First-principles data

Crystal, Case, Functional, Remark, Result
splitting of surface-bound Mo(NH3)I2 into surface-bound Mo(NH2)I2 and one hydrogen adatom on the (001) face of beta-Mo2N terminated by molybdenum and nitrogen, -, harmonic transition-state theory on rev-vdW-DF2, "this method missed its lab check on barriers; the barrier may be too low, as DFT didn't follow the whole path", log10 of the forward rate constant in s⁻¹ (200 °C) 3.9; log10 of the forward rate constant in s⁻¹ (300 °C) 5.5; log10 of the forward rate constant in s⁻¹ (400 °C) 6.6
the reaction TiCpCl3* + SiCl3* → TiCpCl2* + SiCl4* on Si-terminated C49-TiSi2(021) (axes a < c < b), -, harmonic transition-state theory on r2SCAN+rVV10//rev-vdW-DF2, "the same calculation in rev-vdW-DF2 missed its lab check on barriers; an adsorbed state has a lower form, perhaps behind a barrier; a lower path, on which other bonds change too, may exist", "log10 of the forward rate constant in s⁻¹ (200 °C, per site at unit coverages) -8.6; log10 of the forward rate constant in s⁻¹ (300 °C, per site at unit coverages) -5.0; log10 of the forward rate constant in s⁻¹ (400 °C, per site at unit coverages) -2.5"
reaction HI* → H* + I* on Mo(110) precovered with 1.1 PhMe per nm², cell cross-section 1.75 nm^2, harmonic transition-state theory on rev-vdW-DF2, this method missed its lab check on clean surfaces' barriers, "log10 of the forward rate constant in s⁻¹ (200 °C) 12.7; log10 of the forward rate constant in s⁻¹ (300 °C) 12.7; log10 of the forward rate constant in s⁻¹ (400 °C) 12.7; log10 of the backward rate constant in s⁻¹ (300 °C, per site at unit coverages) -9.0"
"loss of one H atom from adsorbed NH2NH to the Ir(100) surface, leaving NHNH* and H*", -, harmonic transition-state theory on RPBE//rev-vdW-DF2, -, "log10 of the forward rate constant in s⁻¹ (200 °C) 6.3; log10 of the forward rate constant in s⁻¹ (300 °C) 7.5; log10 of the forward rate constant in s⁻¹ (400 °C) 8.4; log10 of the backward rate constant in s⁻¹ (300 °C, per site at unit coverages) -0.1"
the reaction SiH3N(CH3)2* → N(CH3)2* + SiH3* on Si-terminated NiSi2(111) precovered with 5.2 CH2CHCH2 per nm², 1.15 nm² cell, harmonic transition-state theory on r2SCAN+rVV10//rev-vdW-DF2, "the same calculation in rev-vdW-DF2 missed its lab check on clean surfaces' barriers; the surface itself rearranges; the layer has a lower arrangement that the search missed; the barrier may be too high, as the path starts above the reactants' lowest state; the search may have missed a lower arrangement of the layer; the path may rise further; only an estimate, as no saddle converged; may be too fast, as any rise to the separated fragments isn't counted", log10 of the forward rate constant in s⁻¹ (200 °C) -16.9; log10 of the forward rate constant in s⁻¹ (300 °C) -12.2; log10 of the forward rate constant in s⁻¹ (400 °C) -8.9
dissociation of adsorbed CH2CH into adsorbed C2H2 and H on Al/Rh-terminated RhAl(110) with 15.8 preadsorbed Al atoms per nm², cell cross-section 1.01 nm^2, harmonic transition-state theory on r2SCAN+rVV10//rev-vdW-DF2, the same calculation in rev-vdW-DF2 missed its lab check on clean surfaces' barriers; the surface itself rearranges, "log10 of the forward rate constant in s⁻¹ (200 °C) 5.0; log10 of the forward rate constant in s⁻¹ (300 °C) 6.4; log10 of the forward rate constant in s⁻¹ (400 °C) 7.4; log10 of the backward rate constant in s⁻¹ (300 °C, per site at unit coverages) 7.5"
the reaction CHNH2* → CHNH* + H* on Al/Cu-terminated η2-CuAl(001) (axes b < c < a), -, harmonic transition-state theory on RPBE//rev-vdW-DF2, -, "log10 of the forward rate constant in s⁻¹ (200 °C) 4.5; log10 of the forward rate constant in s⁻¹ (300 °C) 6.0; log10 of the forward rate constant in s⁻¹ (400 °C) 7.1; log10 of the backward rate constant in s⁻¹ (300 °C, per site at unit coverages) 2.3"
reaction Ru(PhEt)(chd)* → Ru(cyclo[CH2CHCHCHCHCH])(PhEt)* + H* on Ru(0001) precovered with 7.5 CO per nm², "1.59 nm² cell, PhEt: ethylbenzene, chd: 1,3-cyclohexadiene", harmonic transition-state theory on optB88-vdW//rev-vdW-DF2, "the same calculation in rev-vdW-DF2 missed its lab check on clean surfaces' barriers; may be too fast, as any rise to the separated fragments isn't counted", log10 of the forward rate constant in s⁻¹ (200 °C) 9.5; log10 of the forward rate constant in s⁻¹ (300 °C) 10.1; log10 of the forward rate constant in s⁻¹ (400 °C) 10.6
elementary step *SiBrCl2 → *SiBrCl + *Cl on tetragonal-phase MoSi2(110) with mixed Mo/Si termination, -, harmonic transition-state theory on optB88-vdW//rev-vdW-DF2, the same calculation in rev-vdW-DF2 missed its lab check on barriers, "log10 of the forward rate constant in s⁻¹ (200 °C) 11.5; log10 of the forward rate constant in s⁻¹ (300 °C) 11.8; log10 of the forward rate constant in s⁻¹ (400 °C) 11.9; log10 of the backward rate constant in s⁻¹ (300 °C, per site at unit coverages) 10.5"
surface reaction SiH3CH3* → SiH2CH3* + H* on silicon-terminated Mo3Si(110) precovered with 3.0 CO/nm², cell cross-section 1.35 nm^2, harmonic transition-state theory on rev-vdW-DF2, this method missed its lab check on clean surfaces' barriers, "log10 of the forward rate constant in s⁻¹ (200 °C) 11.0; log10 of the forward rate constant in s⁻¹ (300 °C) 11.3; log10 of the forward rate constant in s⁻¹ (400 °C) 11.5; log10 of the backward rate constant in s⁻¹ (300 °C, per site at unit coverages) 10.2; log10 of the reaction probability per collision from the gas (300 °C, if the layer doesn't block it) 0.0"
surface reaction HCOOH* → COOH* + H* over Rh(111) at a Me-amd coverage of 2.5 per nm², "1.57 nm² cell, Me-amd: N,N'-dimethylacetamidinate", harmonic transition-state theory on RPBE//rev-vdW-DF2, "the barrier may be too high, as the path starts above the reactants' lowest state", "log10 of the forward rate constant in s⁻¹ (200 °C) 2.2; log10 of the forward rate constant in s⁻¹ (300 °C) 3.8; log10 of the forward rate constant in s⁻¹ (400 °C) 4.9; log10 of the backward rate constant in s⁻¹ (300 °C, per site at unit coverages) 3.4"
reaction Al(C2H5)3* → Al(C2H5)2* + C2H5* on Al-terminated RuAl(100) precovered with 1.9 chd per nm², "1.61 nm² cell, chd: 1,3-cyclohexadiene", harmonic transition-state theory on r2SCAN+rVV10//rev-vdW-DF2, "the same calculation in rev-vdW-DF2 missed its lab check on clean surfaces' barriers; the barrier may be too high, as the path starts above the reactants' lowest state; may be too fast, as any rise to the separated fragments isn't counted", "log10 of the forward rate constant in s⁻¹ (200 °C) -0.4; log10 of the forward rate constant in s⁻¹ (300 °C) 2.1; log10 of the forward rate constant in s⁻¹ (400 °C) 3.9; log10 of the reaction probability per collision from the gas (300 °C, if the layer doesn't block it) -1.5"
reaction Ni(CH2CHCH2)(Cp)* + H* → Ni(CH2CHCH2)* + CpH* on Al/Ni-terminated NiAl(110) precovered with 10.7 H per nm², cell cross-section 0.94 nm^2, harmonic transition-state theory on r2SCAN+rVV10//rev-vdW-DF2, "the same calculation in rev-vdW-DF2 missed its lab check on clean surfaces' barriers; the layer rearranges into a higher form than its reference, and a lower one may exist; the path may rise further; only an estimate, as no saddle converged; may be too fast, as any rise to the separated fragments isn't counted", "log10 of the forward rate constant in s⁻¹ (200 °C, per site at unit coverages) -1.6; log10 of the forward rate constant in s⁻¹ (300 °C, per site at unit coverages) 0.8; log10 of the forward rate constant in s⁻¹ (400 °C, per site at unit coverages) 2.5"
reaction MoBr4* + SiCl3* → MoBr3* + SiBrCl3* on the Si-terminated Mo5Si3(110) surface, -, harmonic transition-state theory on r2SCAN+rVV10//rev-vdW-DF2, "the same calculation in rev-vdW-DF2 missed its lab check on barriers; the path's real top is probably higher; only an estimate, as no saddle converged", "log10 of the forward rate constant in s⁻¹ (200 °C, per site at unit coverages) 1.6; log10 of the forward rate constant in s⁻¹ (300 °C, per site at unit coverages) 3.5; log10 of the forward rate constant in s⁻¹ (400 °C, per site at unit coverages) 4.9; log10 of the backward rate constant in s⁻¹ (300 °C, per site at unit coverages) -1.2"
bond-scission step SiIN(C(CH3)(NCH3))(CH3)* -> SiN(C(CH3)(NCH3))(CH3)* + I* on Sc/Si-terminated ScSi(010) in the c < a < b axis setting, -, harmonic transition-state theory on rev-vdW-DF2, this method missed its lab check on barriers, "log10 of the forward rate constant in s⁻¹ (200 °C) 12.2; log10 of the forward rate constant in s⁻¹ (300 °C) 12.3; log10 of the forward rate constant in s⁻¹ (400 °C) 12.3; log10 of the backward rate constant in s⁻¹ (300 °C, per site at unit coverages) 0.7"
Co(TMEDA)Cl2* + SiCl3* → Co(TMEDA)Cl* + SiCl4* on Co/Si-terminated CoSi2(110), tmeda: tetramethylethylenediamine, harmonic transition-state theory on optB88-vdW//rev-vdW-DF2, "the same calculation in rev-vdW-DF2 missed its lab check on barriers; a lower minimum lies just before the saddle; only an estimate, as no saddle converged; further bonds break past the saddle", "log10 of the forward rate constant in s⁻¹ (200 °C, per site at unit coverages) 10.0; log10 of the forward rate constant in s⁻¹ (300 °C, per site at unit coverages) 10.6; log10 of the forward rate constant in s⁻¹ (400 °C, per site at unit coverages) 11.1"
reaction HCl* → Cl* + H* on Si-terminated NbSi2(10-12) precovered with 5.2 Cl per nm², cell cross-section 1.53 nm^2, harmonic transition-state theory on RPBE//rev-vdW-DF2, -, "log10 of the forward rate constant in s⁻¹ (200 °C) 8.6; log10 of the forward rate constant in s⁻¹ (300 °C) 9.3; log10 of the forward rate constant in s⁻¹ (400 °C) 9.7; log10 of the backward rate constant in s⁻¹ (300 °C, per site at unit coverages) 1.1"
the reaction SiH4* → SiH3* + H* on Si-terminated MnP-type RhSi(011) (axes b < a < c) precovered with 4.4 CH2CHCH2 per nm², 1.58 nm² cell, harmonic transition-state theory on RPBE//rev-vdW-DF2, the saddle has no imaginary mode on a rigid slab; the saddle is mainly another motion than the bond's breaking, "log10 of the forward rate constant in s⁻¹ (200 °C) -5.5; log10 of the forward rate constant in s⁻¹ (300 °C) -2.7; log10 of the forward rate constant in s⁻¹ (400 °C) -0.8; log10 of the backward rate constant in s⁻¹ (300 °C, per site at unit coverages) -0.3; log10 of the reaction probability per collision from the gas (300 °C, if the layer doesn't block it) -17.6"
splitting of surface-bound WF6 into adsorbed WF5 and one fluorine adatom on the silicon-terminated (112) face of tetragonal WSi2 precovered with 7.2 hydrogen atoms per square nanometer, cell cross-section 1.24 nm^2, harmonic transition-state theory on RPBE//rev-vdW-DF2, "the layer rearranges into a higher form than its reference, and a lower one may exist; only an estimate, as no saddle converged; may be too fast, as any rise to the separated fragments isn't counted; the reactant is unbound in this method, so this means little", log10 of the forward rate constant in s⁻¹ (200 °C) 7.0; log10 of the forward rate constant in s⁻¹ (300 °C) 7.9; log10 of the forward rate constant in s⁻¹ (400 °C) 8.5
reaction CoH(tmeda)Cl* → Co(tmeda)Cl* + H* on Co(0001), tmeda: tetramethylethylenediamine, harmonic transition-state theory on RPBE//rev-vdW-DF2, "only an estimate, as no saddle converged", log10 of the forward rate constant in s⁻¹ (200 °C) 6.0; log10 of the forward rate constant in s⁻¹ (300 °C) 7.2; log10 of the forward rate constant in s⁻¹ (400 °C) 8.0
reaction CoCp2* → Co(Cp)* + (Cp)* on Co/Si-terminated CoSi(100) precovered with 10.2 H per nm², cell cross-section 1.56 nm^2, harmonic transition-state theory on r2SCAN+rVV10//rev-vdW-DF2, "the same calculation in rev-vdW-DF2 missed its lab check on clean surfaces' barriers; the energy of spin polarization is rev-vdW-DF2's; includes a transfer of charge that depends on the cell, and is probably overstated; a lower path may have been missed; DFT didn't follow the whole path; the slab's lower magnetic state isn't used; may be too fast, as any rise to the separated fragments isn't counted; may be off by tenths of an eV, from the treatment of spin", log10 of the forward rate constant in s⁻¹ (200 °C) -4.3; log10 of the forward rate constant in s⁻¹ (300 °C) -1.4; log10 of the forward rate constant in s⁻¹ (400 °C) 0.7
reaction Cu(dmap)2* → Cu(CH3N(CH2)CH2CH(CH3)O)(dmap)* + H* on Al/Cu-terminated θ-CuAl2(101), dmap: 1-dimethylamino-2-propoxide, harmonic transition-state theory on rev-vdW-DF2, this method missed its lab check on barriers; a bond is so stretched that an adsorbate may be little more than its pieces; it probably has a faster way to split, log10 of the forward rate constant in s⁻¹ (200 °C) -7.7; log10 of the forward rate constant in s⁻¹ (300 °C) -4.2; log10 of the forward rate constant in s⁻¹ (400 °C) -1.8
Ni(CH2CHCH2)2* dissociation to Ni(CH2CHCH2)(CH2CHCH)* and H* on the Ni/Si-terminated NiSi(111) surface at a preadsorbed CH2CHCH2 coverage of 1.7 nm⁻², cell cross-section 1.16 nm^2, harmonic transition-state theory on RPBE//rev-vdW-DF2, "the layer rearranges into a higher form than its reference, and a lower one may exist; may be too fast, as any rise to the separated fragments isn't counted", "log10 of the forward rate constant in s⁻¹ (200 °C) 6.4; log10 of the forward rate constant in s⁻¹ (300 °C) 7.7; log10 of the forward rate constant in s⁻¹ (400 °C) 8.6; log10 of the reaction probability per collision from the gas (300 °C, if the layer doesn't block it) -8.6"
HfBr* + H* → Hf* + HBr* on Hf/N-terminated HfN(100), -, harmonic transition-state theory on optB88-vdW//rev-vdW-DF2, "the same calculation in rev-vdW-DF2 missed its lab check on barriers; freeing the products takes more than this barrier; probably too high; only an estimate, as no saddle converged; a reactant or product has no intact minimum", "log10 of the forward rate constant in s⁻¹ (200 °C, per site at unit coverages) -20.9; log10 of the forward rate constant in s⁻¹ (300 °C, per site at unit coverages) -14.7; log10 of the forward rate constant in s⁻¹ (400 °C, per site at unit coverages) -10.3"
"elementary step SiH2I2(ads) → SiH2I(ads) + I(ads) on CsCl-structured RuSi(110) terminated by both Ru and Si, at CO precoverage of 6.2 nm⁻²", cell cross-section 0.97 nm^2, harmonic transition-state theory on rev-vdW-DF2, this method missed its lab check on clean surfaces' barriers; it may split as it lands; the saddle has no imaginary mode on a rigid slab, log10 of the forward rate constant in s⁻¹ (200 °C) -0.7; log10 of the forward rate constant in s⁻¹ (300 °C) 1.6; log10 of the forward rate constant in s⁻¹ (400 °C) 3.2